{"formula": "yttrium tantalum niobium oxide (Y2TaNbO8)", "sg": "P-4m2, tetragonal", "xc": "GGA-PBEsol", "average volume per atom [A^3/atom]": 14.6}
{"formula": "zirconium cobalt aluminum antimonide (Zr6CoAlSb)", "sg": "P-62m, hexagonal", "xc": "GGA-PBEsol", "average volume per atom [A^3/atom]": 20.1}
{"formula": "InGaZnO4", "sg": "R3m", "case": "-3% uniaxial strain along [0001]", "xc": "GGA-PBEsol", "average volume per atom [A^3/atom]": 11.6}
{"formula": "Ga3PAs2", "sg": "P3m1, trigonal", "xc": "PET-OMat-S (machine-learned potential)", "average volume per atom [A^3/atom]": 22.8}